{"compound": "GaN", "space_group": "P63mc", "system": "inversion domain boundary of the type IDB* on (10-10)", "method": "LDA on r2SCAN geometries", "remark": "not checked against measurements", "fault energy [mJ/m²]": 351}
{"compound": "indium nitride", "space_group": "P6_3mc", "system": "(11-20) prismatic stacking fault, 1/2[1-101] translation across the fault plane", "method": "PBEsol on r2SCAN geometries", "remark": "not checked against measurements", "fault energy [mJ/m²]": 627}
{"compound": "zinc telluride", "space_group": "F-43m", "system": "(111) ISF, 3% compressive strain normal to the plane, including the work done against the constant normal stress", "method": "r2SCAN", "remark": "not checked against measurements", "fault energy [mJ/m²]": 34.4}
{"compound": "Ta", "space_group": "Im-3m", "system": "coherent twin boundary on (112), after sliding sideways from the ideal structure, under 3% compressive strain along the plane's normal, counting the work against that constant stress", "method": "RPBE on r2SCAN geometries", "remark": "not checked against measurements", "fault energy [mJ/m²]": 273}